| Formula | Symmetry | Case | Functional | Result |
|---|---|---|---|---|
| CaO6Br2 | C2/c, #15 | - | DFT (r2SCAN) | compression modulus 36 GPa |
| Au3InSb2 | Cmcm, #63 | - | PET-OMAD-S (machine-learned potential) | ΔH_f -0.1 eV per atom |
| ilmenite-type zinc metastannate | R-3, #148 | uniaxial [0001] strain of -1% | DFT (PBEsol) | cell volume per atom 11 A^3/atom |
| CaAgTe2 | P4/mmm, #123 | - | WC | C44 -0.86 GPa |